Simulation summary

Calculations on the Cl6 Pd1 Tl2(1 1 1) surface in Fm-3m, cubic (slab thickness = 11.2 Å) with LDA (remark: doubtful: it includes the strain energy of another functional's geometry) yield a surface energy of 0.1 J/m^2.
Calculations on Ti1 W1 in Pmmn, orthorhombic with HSE06 yield an electronic density of states near the Fermi level (within about 0.4 eV) of 0.833 states/eV per atom.